First-principles data

Formula  System  Method  Remark  Result
amorphous Y2O3  one H2O molecule, at one cell's lowest site, centred 2.11 Å from the nearest atom of the undisturbed glass, closest contact H to O 1.58 Å, at rest  r2SCAN+rVV10  a learned potential made the glass; bonds of the glass change; for the intact gas, which may also react with the glass  harmonic wavenumber ν̃ of the 7th highest guest mode in a rigid glass matrix 340 cm^-1; harmonic wavenumber ν̃ of the 8th highest guest mode in a rigid glass matrix 290 cm^-1; harmonic wavenumber ν̃ of the 9th highest guest mode in a rigid glass matrix 260 cm^-1
hydrogenated amorphous silicon nitride (SiN:H) with 20% H (modelled as Si44N62H26)  one Xe atom, at one cell's lowest site, centred 2.13 Å from the nearest atom of the undisturbed glass, closest contact Xe to H 2.40 Å, at rest  r2SCAN+rVV10  the glass is a bond-switching model  harmonic vibrational frequency of the guest's highest mode with the glass atoms frozen 110 cm^-1; 2nd largest harmonic wavenumber of the guest species with the host immobilized 110 cm^-1; 3rd highest harmonic frequency of the guest (host atoms fixed) 70 cm^-1
silicon oxycarbide (amorphous, 9 at% C, 0 at% H, model formula Si42C10O64)  one CO2 molecule, at one cell's bottleneck, in a ring of 6 Si, 2 C and 4 O atoms, centred 1.61 Å from the nearest atom of the undisturbed glass, closest contact O to O 2.32 Å, at the transition state  r2SCAN+rVV10  the glass is a bond-switching model; for the intact gas, which may also react with the glass  harmonic wavenumber ν̃ of the 7th highest guest mode in a rigid glass matrix 300 cm^-1; harmonic wavenumber ν̃ of the 8th highest guest mode in a rigid glass matrix 190 cm^-1
hydrogenated amorphous silicon carbonitride (SiCN:H) with 21% H (modelled as Si46N32C26H28)  one CO molecule, at one cell's lowest site, centred 2.3 Å from the nearest atom of the undisturbed glass, closest contact O to H 2.40 Å, at rest  r2SCAN+rVV10  the glass is a bond-switching model; bonds of the glass change; for the intact gas, which may also react with the glass; counted from a lower form of the glass  harmonic vibrational frequency of the guest's highest mode with the glass atoms frozen 2150 cm^-1; 2nd largest harmonic wavenumber of the guest species with the host immobilized 160 cm^-1; 3rd highest harmonic frequency of the guest (host atoms fixed) 110 cm^-1; harmonic wavenumber ν̃ of the 4th highest guest mode in a rigid glass matrix 90 cm^-1; harmonic wavenumber ν̃ of the 5th highest guest mode in a rigid glass matrix 60 cm^-1; harmonic wavenumber ν̃ of the 6th highest guest mode in a rigid glass matrix 50 cm^-1
amorphous organosilicate dielectric (SiCOH) averaging 0.33 methyl groups per silicon atom (simulated as Si30C10O55H30)  one CO2 molecule, at one cell's bottleneck, in a ring of 11 Si and 11 O atoms, centred 1.64 Å from the nearest atom of the undisturbed glass, closest contact O to H 2.38 Å, at the transition state  r2SCAN+rVV10  the glass is a bond-switching model  harmonic wavenumber ν̃ of the 7th highest guest mode in a rigid glass matrix 110 cm^-1; harmonic wavenumber ν̃ of the 8th highest guest mode in a rigid glass matrix 50 cm^-1
vitreous SiO2  one Kr atom, TS geometry at one supercell's bottleneck, ringed by 7 Si and 7 O atoms and centred 2.19 Å from the nearest atom of the empty host, with a closest Kr–O contact of 2.63 Å  r2SCAN+rVV10  a learned potential made the glass  harmonic vibrational frequency of the guest's highest mode with the glass atoms frozen 190 cm^-1; 2nd largest harmonic wavenumber of the guest species with the host immobilized 140 cm^-1
sp²-bonded a-BN  one He atom, TS geometry at one supercell's bottleneck, ringed by 9 B and 9 N atoms and centred 2.19 Å from the nearest atom of the empty host, with a closest He–N contact of 2.30 Å  r2SCAN+rVV10  the glass is a bond-switching model  harmonic vibrational frequency of the guest's highest mode with the glass atoms frozen 510 cm^-1; 2nd largest harmonic wavenumber of the guest species with the host immobilized 190 cm^-1
hybrid organosilica glass (SiCOH) with CH2 substituted for one in four bridging oxygens (simulation cell Si32C16O48H32)  one CO2 molecule, lowest-energy interstitial site of one cell, centre 2.7 Å from the nearest pristine host atom, shortest contact with the host O···H 2.53 Å, static configuration  r2SCAN+rVV10  the glass is a bond-switching model  harmonic vibrational frequency of the guest's highest mode with the glass atoms frozen 2410 cm^-1; 2nd largest harmonic wavenumber of the guest species with the host immobilized 1350 cm^-1; 3rd highest harmonic frequency of the guest (host atoms fixed) 650 cm^-1; harmonic wavenumber ν̃ of the 4th highest guest mode in a rigid glass matrix 630 cm^-1; harmonic wavenumber ν̃ of the 5th highest guest mode in a rigid glass matrix 100 cm^-1; harmonic wavenumber ν̃ of the 6th highest guest mode in a rigid glass matrix 90 cm^-1
hydrogen-containing amorphous carbon (36 at.% H, cell formula C96H54)  one Ne atom, lowest-energy interstitial site of one cell, centre 2.61 Å from the nearest pristine host atom, shortest contact with the host Ne···H 2.61 Å, static configuration  r2SCAN+rVV10  the glass is a bond-switching model  harmonic vibrational frequency of the guest's highest mode with the glass atoms frozen 70 cm^-1; 2nd largest harmonic wavenumber of the guest species with the host immobilized 40 cm^-1
amorphous ZrSiO4  one He atom, at one cell's bottleneck, in a ring of 2 Zr, 3 Si and 5 O atoms, centred 1.96 Å from the nearest atom of the undisturbed glass, closest contact He to O 2.18 Å, at the transition state  r2SCAN+rVV10  a learned potential made the glass  harmonic vibrational frequency of the guest's highest mode with the glass atoms frozen 640 cm^-1; 2nd largest harmonic wavenumber of the guest species with the host immobilized 440 cm^-1
vitreous Si4O5N2  one HCl molecule, TS geometry, bottleneck site of one supercell, within a ring formed by 8 Si, 4 N and 4 O atoms, centred 1.86 Å from the closest atom of the undistorted network, shortest contact H···O = 2.03 Å  r2SCAN+rVV10  a learned potential made the glass; for the intact gas, which may also react with the glass  harmonic vibrational frequency of the guest's highest mode with the glass atoms frozen 2840 cm^-1; 2nd largest harmonic wavenumber of the guest species with the host immobilized 840 cm^-1; 3rd highest harmonic frequency of the guest (host atoms fixed) 480 cm^-1; harmonic wavenumber ν̃ of the 4th highest guest mode in a rigid glass matrix 300 cm^-1; harmonic wavenumber ν̃ of the 5th highest guest mode in a rigid glass matrix 270 cm^-1
a-SiOCN containing 11 at.% H (Si40O40N18C10H14 cell)  one N2 molecule, lowest-energy interstitial site of one cell, centre 2.78 Å from the nearest pristine host atom, shortest contact with the host N···H 2.70 Å, static configuration  r2SCAN+rVV10  the glass is a bond-switching model; for the intact gas, which may also react with the glass  harmonic vibrational frequency of the guest's highest mode with the glass atoms frozen 2490 cm^-1; 2nd largest harmonic wavenumber of the guest species with the host immobilized 120 cm^-1; 3rd highest harmonic frequency of the guest (host atoms fixed) 110 cm^-1; harmonic wavenumber ν̃ of the 4th highest guest mode in a rigid glass matrix 90 cm^-1; harmonic wavenumber ν̃ of the 5th highest guest mode in a rigid glass matrix 60 cm^-1; harmonic wavenumber ν̃ of the 6th highest guest mode in a rigid glass matrix 30 cm^-1
SiOₓ (amorphous, x = 1.75, cell formula Si40O70)  one H2O molecule, lowest-energy interstitial site of one cell, centre 2.82 Å from the nearest pristine host atom, shortest contact with the host H···O 2.11 Å, static configuration  r2SCAN+rVV10  the glass is a bond-switching model  harmonic vibrational frequency of the guest's highest mode with the glass atoms frozen 3810 cm^-1; 2nd largest harmonic wavenumber of the guest species with the host immobilized 3690 cm^-1; 3rd highest harmonic frequency of the guest (host atoms fixed) 1620 cm^-1; harmonic wavenumber ν̃ of the 4th highest guest mode in a rigid glass matrix 450 cm^-1; harmonic wavenumber ν̃ of the 5th highest guest mode in a rigid glass matrix 380 cm^-1; harmonic wavenumber ν̃ of the 6th highest guest mode in a rigid glass matrix 330 cm^-1
a-SiO2 with OH:Si = 1:6 (Si36O75H6 cell)  one Ne atom, TS geometry at one supercell's bottleneck, ringed by 7 Si and 7 O atoms and centred 2.1 Å from the nearest atom of the empty host, with a closest Ne–O contact of 2.34 Å  r2SCAN+rVV10  the glass is a bond-switching model  harmonic vibrational frequency of the guest's highest mode with the glass atoms frozen 270 cm^-1; 2nd largest harmonic wavenumber of the guest species with the host immobilized 180 cm^-1
vitreous Si2N2O  one N2 molecule, at one cell's bottleneck, in a ring of 5 Si, 4 N and 1 O atoms, centred 1.04 Å from the nearest atom of the undisturbed glass, closest contact N to O 2.19 Å, at the transition state  r2SCAN+rVV10  a learned potential made the glass; for the intact gas, which may also react with the glass  harmonic vibrational frequency of the guest's highest mode with the glass atoms frozen 2360 cm^-1; 2nd largest harmonic wavenumber of the guest species with the host immobilized 500 cm^-1; 3rd highest harmonic frequency of the guest (host atoms fixed) 390 cm^-1; harmonic wavenumber ν̃ of the 4th highest guest mode in a rigid glass matrix 300 cm^-1; harmonic wavenumber ν̃ of the 5th highest guest mode in a rigid glass matrix 240 cm^-1
vitreous HfSiO4  one H2O molecule, TS geometry at one supercell's bottleneck, ringed by 7 Si and 7 O atoms and centred 2.25 Å from the nearest atom of the empty host, with a closest H–O contact of 2.01 Å  r2SCAN+rVV10  a learned potential made the glass; for the intact gas, which may also react with the glass; one of the path's saddles is unconfirmed, so the barrier may be too low; a lower path may be missing  harmonic vibrational frequency of the guest's highest mode with the glass atoms frozen 3790 cm^-1; 2nd largest harmonic wavenumber of the guest species with the host immobilized 3680 cm^-1; 3rd highest harmonic frequency of the guest (host atoms fixed) 1590 cm^-1; harmonic wavenumber ν̃ of the 4th highest guest mode in a rigid glass matrix 650 cm^-1; harmonic wavenumber ν̃ of the 5th highest guest mode in a rigid glass matrix 500 cm^-1; harmonic wavenumber ν̃ of the 6th highest guest mode in a rigid glass matrix 330 cm^-1
a-SiC:H with 42 at.% H (modeled as Si40C44H60)  one HF molecule, lowest-energy interstitial site of one cell, centre 2.5 Å from the nearest pristine host atom, shortest contact with the host H···C 1.87 Å, static configuration  r2SCAN+rVV10  the glass is a bond-switching model  harmonic vibrational frequency of the guest's highest mode with the glass atoms frozen 3370 cm^-1; 2nd largest harmonic wavenumber of the guest species with the host immobilized 690 cm^-1; 3rd highest harmonic frequency of the guest (host atoms fixed) 630 cm^-1; harmonic wavenumber ν̃ of the 4th highest guest mode in a rigid glass matrix 190 cm^-1; harmonic wavenumber ν̃ of the 5th highest guest mode in a rigid glass matrix 100 cm^-1; harmonic wavenumber ν̃ of the 6th highest guest mode in a rigid glass matrix 60 cm^-1
vitreous Ga2O3  one He atom, TS geometry at one supercell's bottleneck, ringed by 5 Ga and 5 O atoms and centred 1.43 Å from the nearest atom of the empty host, with a closest He–O contact of 2.12 Å  r2SCAN+rVV10  a learned potential made the glass; bonds of the glass change  harmonic vibrational frequency of the guest's highest mode with the glass atoms frozen 630 cm^-1; 2nd largest harmonic wavenumber of the guest species with the host immobilized 540 cm^-1
BPSG (Si28B6P4O75 model, Si:B:P = 14:3:2)  one Cl2 molecule, at one cell's bottleneck, in a ring of 5 Si, 1 B, 1 P and 7 O atoms, centred 2.19 Å from the nearest atom of the undisturbed glass, closest contact Cl to B 2.56 Å, at the transition state  r2SCAN+rVV10  the glass is a bond-switching model  harmonic vibrational frequency of the guest's highest mode with the glass atoms frozen 540 cm^-1; 2nd largest harmonic wavenumber of the guest species with the host immobilized 260 cm^-1; 3rd highest harmonic frequency of the guest (host atoms fixed) 190 cm^-1; harmonic wavenumber ν̃ of the 4th highest guest mode in a rigid glass matrix 170 cm^-1; harmonic wavenumber ν̃ of the 5th highest guest mode in a rigid glass matrix 160 cm^-1
porous organosilica glass (SiCOH) with Me/Si = 2/3 (simulation cell: Si27C18O45H54)  one CH4 molecule, solute at rest in its lowest-energy site in one amorphous cell, centred 2.55 Å from the nearest atom of the solute-free host, minimum solute–host separation r(H–H) = 2.34 Å  r2SCAN+rVV10  the glass is a bond-switching model  harmonic wavenumber ν̃ of the 7th highest guest mode in a rigid glass matrix 1320 cm^-1; harmonic wavenumber ν̃ of the 8th highest guest mode in a rigid glass matrix 1310 cm^-1; harmonic wavenumber ν̃ of the 9th highest guest mode in a rigid glass matrix 1310 cm^-1; harmonic wavenumber ν̃ of the 10th highest guest mode in a rigid glass matrix 220 cm^-1; harmonic wavenumber ν̃ of the 11th highest guest mode in a rigid glass matrix 180 cm^-1; harmonic wavenumber ν̃ of the 12th highest guest mode in a rigid glass matrix 150 cm^-1
vitreous Al3O3N  one Ar atom, lowest-energy interstitial site of one cell, centre 2.14 Å from the nearest pristine host atom, shortest contact with the host Ar···Al 2.49 Å, static configuration  r2SCAN+rVV10  a learned potential made the glass; bonds of the glass change  harmonic vibrational frequency of the guest's highest mode with the glass atoms frozen 310 cm^-1; 2nd largest harmonic wavenumber of the guest species with the host immobilized 230 cm^-1; 3rd highest harmonic frequency of the guest (host atoms fixed) 100 cm^-1
hydrogenated amorphous Si network (H12Si108) in which 10% of the atoms are H  one H2 molecule, solute at rest in its lowest-energy site in one amorphous cell, centred 2.29 Å from the nearest atom of the solute-free host, minimum solute–host separation r(H–H) = 2.27 Å  r2SCAN+rVV10  a learned potential made the glass  harmonic vibrational frequency of the guest's highest mode with the glass atoms frozen 4350 cm^-1; 2nd largest harmonic wavenumber of the guest species with the host immobilized 380 cm^-1; 3rd highest harmonic frequency of the guest (host atoms fixed) 230 cm^-1; harmonic wavenumber ν̃ of the 4th highest guest mode in a rigid glass matrix 190 cm^-1
amorphous phosphosilicate with a 1:8 phosphorus-to-silicon atom ratio (represented by Si32P4O74)  one H2O molecule, lowest-energy interstitial site of one cell, centre 2.42 Å from the nearest pristine host atom, shortest contact with the host H···O 1.67 Å, static configuration  r2SCAN+rVV10  the glass is a bond-switching model  harmonic wavenumber ν̃ of the 7th highest guest mode in a rigid glass matrix 270 cm^-1; harmonic wavenumber ν̃ of the 8th highest guest mode in a rigid glass matrix 150 cm^-1; harmonic wavenumber ν̃ of the 9th highest guest mode in a rigid glass matrix 120 cm^-1
vitreous AlN  one Kr atom, lowest-energy interstitial site of one cell, centre 0.85 Å from the nearest pristine host atom, shortest contact with the host Kr···Al 2.40 Å, static configuration  r2SCAN+rVV10  a learned potential made the glass; bonds of the glass change  harmonic vibrational frequency of the guest's highest mode with the glass atoms frozen 240 cm^-1; 2nd largest harmonic wavenumber of the guest species with the host immobilized 180 cm^-1; 3rd highest harmonic frequency of the guest (host atoms fixed) 130 cm^-1